First-principles data

[DFT (PBEsol)] TiGeN2O (space group No. 9): mean distance from Ti to its 4 nearest neighbours = 1.883 Å, mean distance from Ge to its 4 nearest neighbours = 1.832 Å